Calculated properties

Q: What does PBEsol give for copper replacing iridium in Mg4IrZn in I4/mcm (site fraction 1/8)?
A: The density of states within about 0.4 eV of the Fermi energy is 0.407 states/eV per atom.

Task: estimate the r2SCAN result for a neutral O interstitial in K2TaSnO6 in Fm-3m (30-atom cell) (remark: doubtful: the average over energy may be far from the value at the Fermi level itself, and can even change the other way).
Answer: density of states within about 0.4 eV of the Fermi energy 0.522 states/eV per atom